Y–vacancy complex in HfO2 with the vacancy on an adjacent fourfold site at Δμ(O) = −4.5 eV / HSE06 / first-electron relaxation energy: 1.24 eV / optical depth of the first trapped electron: 3.54 eV